formula & symmetry & system & method & remark & result \\
\hline
gas-phase dissociative ionization e⁻ + Ir(CO)(PMe3) → Ir(PMe3) + CO⁺ + 2 e⁻ & - & - & ωB97M-V//ωB97X-D3(BJ) & not checked against measurements & thermochemical threshold at 0 K 16.46 eV \\
N in the symmetric tilt Σ3(111)/[1-10] GB of fcc Rh & - & one solute atom per 0.75 nm² & PBEsol & the same calculation in r2SCAN missed its lab check & segregation energy from interstitial solution in bulk rhodium to the energetically most favourable site (negative if bound) -0.01 eV \\
ZnInGaO4 & R3m & Ca replacing Ga & r2SCAN with HSE06 band edges + a polaron self-interaction correction & such peaks were too low in GaN; this method missed its lab check on levels & free-to-bound emission peak (radiative electron capture, initial q = 0) 1.35 eV \\
Zn and Zr co-doped wurtzite AlN (8.33% and 8.33% of cation sites, respectively) & - & stress-free, one quasi-random Al40Zn4Zr4N48 cell & r2SCAN & the same calculation in r2SCAN+rVV10 missed its lab check & kt² 7.9 % \\
reaction Sc(Cp)* + H* → Sc* + CpH* on Sc/Si-terminated ScSi(010) (axes c < a < b) & - & - & rev-vdW-DF2 & this method missed its lab check; the program warned about an electronic state; the saddle is only one stage's, and another may be higher; DFT didn't follow the whole path & reaction barrier referenced to the separately adsorbed reactants 2.13 eV \\
In vacancy with added H near the amorphous HfO2/amorphous In2O3 interface & - & 3.0 Å into the amorphous In2O3 from interface 1 & HSE06 & one site in one model & total spin magnetic moment (q = 0) 2 μ_B; H–O bond length, the shortest bond of the H atom, in charge state 0 0.981 Å; atomic charge of H in the intrinsic atomic orbital basis, charge state 0 0.37 e; highest Hirshfeld atomic spin density, on O, q = 0 0.91 μ_B \\
amorphous gallium zinc oxide with an atomic Ga:Zn ratio of 5:1 & - & O atom (bonded to 2 Ga and 1 Zn; 3.19 Å from the defect) at an O vacancy holding one H (charge -1; as H on metal; the missing O was bonded to 2 Ga and 1 Zn; nearest metals Ga at 1.2 Å, Ga at 1.8 Å, Zn at 2.5 Å, Ga at 3.3 Å and Ga at 3.3 Å) & HSE06 on r2SCAN geometries & such values missed their lab check; a learned potential made the glass; metals trap two of the electrons, and in HSE06 such forms are almost never as stable as charge +1 & ¹⁷O C_Q 5.69 MHz \\
Ru(0001) surface with a 1/4 ML p(2×2) oxygen adlayer in hcp hollow sites & - & intact adsorbed CF3COOH, coverage 0.99 per nm² & r2SCAN on r2SCAN+rVV10 geometries & - & work function Φ of the adsorbate/substrate system 5.25 eV \\